amorphous indium gallium zinc oxide with an atomic ratio of In:Ga:Zn = 3:2:1, O atom (bonded to 1 In, 1 Ga and 1 Zn; 3.04 Å from the defect) at interstitial H (charge -1; as a hydroxyl; nearest metals Zn at 2.5 Å, Ga at 2.5 Å, In at 2.7 Å, In at 2.8 Å and Ga at 3.0 Å) by HSE06 on r²SCAN geometries (remark: such values missed their lab check; a learned potential made the glass; metals trap two of the electrons, and in HSE06 such forms are almost never as stable as charge +1; the sign means little, as η is near 1) -> quadrupole coupling C_Q of ¹⁷O -3.14 MHz
one Ru adatom on freestanding perfect 1H-MoS$_{2}$ monolayer with the in-plane lattice expanded by 6% biaxially by RPBE on r²SCAN+rVV10 geometries (remark: not checked against measurements; may not be converged; a trap on the path costs more to leave; assumes that the spin changes freely) -> barrier to pass through the sheet from where it lands 0.67 eV
Wulff shape of tetragonal (P42/nmc) ZrO2, indexed on the primitive cell, bare, built from the faces (001), (100), (101), (110), (112) by r²SCAN+rVV10 (remark: not checked against measurements) -> area share of the (101) faces 78 %, area share of the (001) faces 8 %, area share of the (110) faces 5 %, area share of the (100) faces 8 %, area share of the (112) faces 0.0 %
bond scission in adsorbed SiCl$_{2}$ yielding SiCl* + Cl* on the Ni/Si termination of NiSi(010) (Miller indices for b < a < c) by harmonic transition-state theory on rev-vdW-DF2 (remark: this method missed its lab check on barriers; the surface itself rearranges) -> log10 of the forward rate constant in s⁻¹ (200 °C) 8.3, log10 of the forward rate constant in s⁻¹ (300 °C) 9.1, log10 of the forward rate constant in s⁻¹ (400 °C) 9.6, log10 of the backward rate constant in s⁻¹ (300 °C, per site at unit coverages) 5.6, log10 of the reaction probability per collision from the gas (300 °C) 0.0
oxygen vacancy near the a-SiO$_{2}$/a-InGaZnO$_{4}$ interface (model 2), 5.3 Å into the amorphous SiO2 from interface 2, total charge 0, reaction: Si-Si + H2 → Si-H + H-Si by r²SCAN (remark: one path at one site in one model; may include a change elsewhere in the stack; not checked against measurements) -> energy of the initial state relative to the neutral site alone and H2 in the gas -0.04 eV, energy of the transition state relative to the neutral site alone and H2 in the gas 1.50 eV, energy of the final state relative to the neutral site alone and H2 in the gas -2.01 eV
copper (111) substrate carrying an adsorbed layer of atomic oxygen, 0.9 nm² cell by optB88-vdW//rev-vdW-DF2 (remark: the surface itself rearranges; at best metastable in rev-vdW-DF2) -> mean formation energy per adsorbate (8.9 per nm², against O2(g)) -1.59 eV
the reaction CH2CCHC* → CHCCHC* + H* on Rh(111) by rev-vdW-DF2 (remark: this method missed its lab check) -> activation barrier from the adsorbed reactant 0.73 eV
Hf(MeCp)2Me(OMe) adsorbed on bare Co(0001), coverage 0.68 per nm², reacted: split into HfC13H17O (on Co) and CH3 (on Co), 3 Hf-C bonds opened by vdW-DF2 (remark: the same calculation in r2SCAN+rVV10 missed its lab check; other products may be lower) -> reactive adsorption energy from the gas (negative if exothermic) -0.19 eV
gas-phase reaction ZnEt2 + H2O → ZnEt(OH) + C2H6 by PBE0-D3(BJ) (remark: not checked against measurements) -> reaction enthalpy at 298 K -72.8 kJ/mol, reaction entropy at 298 K and 1 bar 7 J/(mol K)
N dopant at the O site of amorphous Ga-Zn-O with cation ratio Ga:Zn = 1:5, at an O site originally bonded to Zn at 1.89 Å, Zn at 1.94 Å, Zn at 1.96 Å, Zn at 2.19 Å by DD-PBE0 (remark: a learned potential made the glass; not checked against measurements, and a related check on crystals missed; one site in one model) -> transition level below conduction band (+1/-1) 1.34 eV, transition level above valence band (+1/-1) 2.32 eV
amorphous WO$_{3}$ with 4.1 × 10¹⁴ OH/cm² (model of W native oxide), butanethiol adsorbed, 1.46 nm² cell by transition-state theory on HSE06-D3(BJ)//r²SCAN+rVV10 (remark: not checked against measurements; one patch of a glass that a learned potential made) -> Arrhenius activation energy of molecular desorption (250 °C) 0.89 eV, log10 of the rate constant of molecular desorption in s⁻¹ (150 °C) 6.6, log10 of the rate constant of molecular desorption in s⁻¹ (250 °C) 8.6, log10 of the rate constant of molecular desorption in s⁻¹ (350 °C) 10.0, log10 of the rate constant of molecular desorption in s⁻¹ (450 °C) 11.0
amorphous In-Ga-Zn oxide (In:Ga:Zn = 1:3:2), O atom (neighbours Ga at 1.83 Å (which has 4 O), Zn at 1.91 Å (4 O), In at 2.16 Å (5 O); 2.75 Å from the defect) at an O vacancy holding two H (charge +1; as two H on metals; the missing O was bonded to 1 In, 1 Ga and 2 Zn; nearest metals Ga at 1.7 Å, Zn at 1.9 Å, Zn at 2.3 Å, In at 2.8 Å and Zn at 3.5 Å) by LAK on r²SCAN geometries (remark: a learned potential made the glass; this form is never the stable one in HSE06) -> net s spin on the atom (in its PAW sphere) 0.001 electrons, net p spin on the atom (in its PAW sphere) 0.022 electrons
isolated system of one neutral selenium atom and one neutral mercury atom, lowest electronic state found, head-on collision, by centre-of-mass energy by scalar-relativistic r²SCAN (remark: not checked against measurements) -> distance of closest approach (at 1000 eV) 0.697 Å, distance of closest approach (at 3000 eV) 0.511 Å
surface-bound CH$_{3}$N on (210)-oriented HfSi (silicon termination, axial lengths b < c < a) by rev-vdW-DF2 -> shortest bond from adsorbate N to surface Si 1.80 Å, shortest bond from adsorbate N to surface Hf 2.20 Å, C-H bond length within the adsorbate 1.10 Å, C-N bond length within the adsorbate 1.48 Å
monoclinic HfO$_{2}$, Si$_\text{Hf}$-In$_\text{Hf}$, charge -1, C1 symmetry, local vibrational mode: the highest of 2, mainly a stretch of O-Si by r²SCAN (remark: its lab check passed, but had no case like this) -> harmonic wavenumber 964 cm-1, harmonic wavenumber (³⁰Si in place of ²⁸Si at the defect's Si) 959 cm-1, harmonic wavenumber (¹⁸O in place of ¹⁶O at an O 1.63 Å from the defect's Si) 924 cm-1
a-In-Ga-O (cation ratio In:Ga = 1:1), O atom (bonded to 2 In and 1 Ga; 2.67 Å from the defect) at interstitial H (charge +1; as a hydroxyl; nearest metals Ga at 2.4 Å, In at 2.6 Å, In at 2.6 Å, In at 2.9 Å and In at 3.2 Å) by HSE06 on r²SCAN geometries (remark: such values missed their lab check; a learned potential made the glass) -> quadrupole coupling C_Q of ¹⁷O 6.52 MHz
N$_{2}$O adsorbed on the clean InP(110) surface, coverage 0.68 per nm², reacted: split into N2 (unbound) and O (on P), 1 N-O bond opened by HSE06-D3//r²SCAN+rVV10 (remark: the same calculation in r2SCAN+rVV10 missed its lab check; other products may be lower) -> reactive adsorption energy from the gas (negative if exothermic) -2.39 eV
C$_{6}$H$_{6}$* → c-[CCHCHCHCHCH]* + H* step on the Mo(110) slab by harmonic transition-state theory on rev-vdW-DF2 (remark: this method missed its lab check on barriers) -> log10 of the forward rate constant in s⁻¹ (200 °C) 5.6, log10 of the forward rate constant in s⁻¹ (300 °C) 6.9, log10 of the forward rate constant in s⁻¹ (400 °C) 7.9, log10 of the backward rate constant in s⁻¹ (300 °C, per site at unit coverages) 7.3, log10 of the reaction probability per collision from the gas (300 °C) 0.0
phosphosilicate glass (PSG) with P:Si = 1:8 (Si$_{32}$P$_{4}$O$_{74}$ model), one CO molecule, at one cell's bottleneck, in a ring of 9 Si, 1 P and 10 O atoms, centred 2.22 Å from the nearest atom of the undisturbed glass, closest contact C to O 2.46 Å by transition-state theory on r²SCAN+rVV10 (remark: not checked against measurements; the glass is a bond-switching model; uncertain by an order of magnitude or more; a real film may be far more permeable) -> log10 of the permeability in mol/(m s Pa) (that cell's, dilute gas, 25 °C) -31.4, log10 of the permeability in mol/(m s Pa) (that cell's, dilute gas, 200 °C) -25.5, log10 of the permeability in mol/(m s Pa) (that cell's, dilute gas, 400 °C) -22.5, log10 of the permeability in mol/(m s Pa) (that cell's, dilute gas, 900 °C) -19.3
gas-phase reaction LaMeCl2 → LaCl2 + Me by a collision-limit estimate on CCSD(T)//PBE0-D3(BJ) (remark: not checked against measurements) -> log10 of an upper bound on the high-pressure rate constant in s⁻¹ (200 °C) -12.9, log10 of an upper bound on the high-pressure rate constant in s⁻¹ (300 °C) -7.7, log10 of an upper bound on the high-pressure rate constant in s⁻¹ (400 °C) -4.0
gas-phase dissociative ionization e⁻ + Hf(NHMe)4 → Hf(NHMe)3 + NHMe⁺ (rearranged) + 2 e⁻ by r²SCAN-D4//ωB97X-D3(BJ) (remark: not checked against measurements) -> thermochemical threshold energy at 0 K 10.20 eV
amorphous InGaZnO4 (cooled at 270 K/ps), Zn atom (neighbours O at 1.92, 2.02, 2.02 and 2.10 Å; nearest metal Zn at 2.79 Å; 4.15 Å from the defect) at interstitial H (charge 0; as H on metal; nearest metals Zn at 1.7 Å, Ga at 2.4 Å, Zn at 2.5 Å, Ga at 2.8 Å and In at 3.0 Å) by HSE06 on r²SCAN geometries (remark: a learned potential made the glass; the structure isn't a minimum in HSE06; the isotropic part lacks core polarization; this form is never the stable one in HSE06) -> isotropic ⁶⁷Zn hyperfine coupling -3.8 MHz, principal ⁶⁷Zn hyperfine value (smallest in size) -2.0 MHz, principal ⁶⁷Zn hyperfine value (middle in size) -4.4 MHz, principal ⁶⁷Zn hyperfine value (largest in size) -4.9 MHz
gas-phase insertion reaction of SiCl$_{2}$ with SiH$_{2}$I$_{2}$ giving SiH$_{2}$ISiCl$_{2}$I by transition-state theory with Eckart tunneling on ωB97M-V//ωB97X-D3(BJ) (remark: this method missed its lab check on rates; may be far slower at low pressure) -> log10 of the rate constant in cm³ molecule⁻¹ s⁻¹ (100 °C, high-pressure limit) -21.0, log10 of the rate constant in cm³ molecule⁻¹ s⁻¹ (200 °C, high-pressure limit) -19.7, log10 of the rate constant in cm³ molecule⁻¹ s⁻¹ (300 °C, high-pressure limit) -18.9, log10 of the rate constant in cm³ molecule⁻¹ s⁻¹ (400 °C, high-pressure limit) -18.3
rutile modification of TiO$_{2}$, (110) film strained 25% of the way to the lattice of RhO2, space group Ima2, the ideal rutile cell's axes a ≤ b, single domain at 0 K and fixed strain by r²SCAN+rVV10 with PBEsol's Born charges and ε∞ (remark: this method missed its lab check; its symmetry isn't settled; undoped rutile TiO2 comes out much too soft) -> mean static permittivity 510, static permittivity normal to the film 387, static permittivity along a 331, static permittivity along b 331, static permittivity along c 860
unpassivated, adsorbate-free Ge(001) surface, 2×1, reaction AsH2C(CH3)3(g) → AsHC(CH3)3* + H* (dissociative adsorption) at neighbouring atoms of two dimers in one row (bare Ge and bare Ge), 2.56 nm² cell by HSE06-D3(BJ)//r²SCAN+rVV10 (remark: r2SCAN+rVV10 missed its lab check on barriers) -> activation barrier (from the adsorbed state) 0.71 eV, transition-state energy (relative to the separated reactants) -0.78 eV, reverse barrier 0.94 eV
bare ruthenium(0001), reaction Ru(EtCp)2 → C14H17Ru* + H* (by C-H scission; Ru(EtCp)2 = bis(ethylcyclopentadienyl)ruthenium) at a full inhibitor layer of diethyl disulfide (bound by Et2S2 → 2 C2H5S*; 2.5 per nm²), less one molecule per cell,, 1.57 nm² cell by r²SCAN+rVV10 -> Bader charge of the reacting C atom at the transition state -0.24 e, Bader charge of the reacting H atom at the transition state -0.03 e
supported cluster of 6 tantalum atoms on bare β-Mo$_{2}$N(001), lowest flat-lying form by GGA-PBEsol -> shortest Ta-Ta distance within the cluster 2.61 Å, shortest distance to a surface N atom 1.99 Å, net Bader charge on the cluster 1.80 e, net Hirshfeld spin moment on the cluster 0.0 μB, adhesion energy against the free cluster frozen in this shape (positive if bound) 23.24 eV
gas-phase reaction Al(acac)Cl2 → Al(CH3)Cl2 + CH3C(O)CHCO, acac: acetylacetonate by CCSD(T)//PBE0-D3(BJ) (remark: the same calculation in ωB97M-V missed its lab check on main-group barriers; the saddle lies below the separated products; a bond opens before this saddle, over an unknown barrier) -> activation enthalpy at 298 K (one step) 289.5 kJ/mol
O vacancy with 2 added H atoms near the amorphous Al$_{2}$O$_{3}$/amorphous In$_{3}$GaZn$_{2}$O$_{8}$ interface, 0.4 Å into the amorphous In3GaZn2O8 from interface 1 by r²SCAN (remark: one site in one model; a lower structure may be missing; the passivant doesn't stay bonded at the defect; not checked against measurements) -> binding energy (positive if bound) relative to 2 free H atoms (Fermi level at the VBM of amorphous In3GaZn2O8) 8.07 eV, binding energy (positive if bound) relative to 2 free H atoms (Fermi level at mid-gap of amorphous In3GaZn2O8) 6.89 eV, binding energy (positive if bound) relative to 2 free H atoms (Fermi level at the CBM of amorphous In3GaZn2O8) 5.71 eV
4H-SiC [P63mc], interstitial C, net spin 1 μB at charge +1 and 2 μB at charge 0 by r²SCAN (remark: the spin is unsure; such barriers missed their lab check, and real ones can be far lower) -> Marcus capture barrier (electron capture at charge +1) 0.62 eV, classical capture barrier from the configuration-coordinate curves (hole capture at charge 0) 0.43 eV, Marcus capture barrier (hole capture at charge 0) 0.32 eV
a-Al$_{2}$O$_{3}$ (7.2 OH/nm²), reaction O-H* + MoCl5 → O-MoCl4* + HCl at a full inhibitor layer of HCOOH (bound by HCOOH + OH* → CHO2* + H2O; 4.5 per nm²), 1.11 nm² cell by optB88-vdW//r²SCAN+rVV10 (remark: not checked against measurements; one patch of a glass that a learned potential made; other bonds change too; the slab has a lower form) -> reaction energy (from the separated reactants to the adsorbed products) -0.22 eV, reaction energy (from the separated reactants to the separated products) 0.20 eV
surface reaction C$_{2}$H$_{5}$_ads → CH$_{3}$_ads + CH$_{2}$_ads on Mo$_{5}$Si$_{3}$(110), Si termination by optB88-vdW//rev-vdW-DF2 (remark: not checked against measurements) -> reaction energy (each species adsorbed separately) 0.03 eV